{"formula": "Sn3GeO8", "sg": "Immm", "xc": "DFT-PBEsol", "atomic volume [Å^3/atom]": 11.5}
{"formula": "gallium aluminum arsenide GaAl4As5", "sg": "#8", "xc": "PET-MAD-S 1.6 (machine-learned potential)", "compression modulus [GPa]": 67}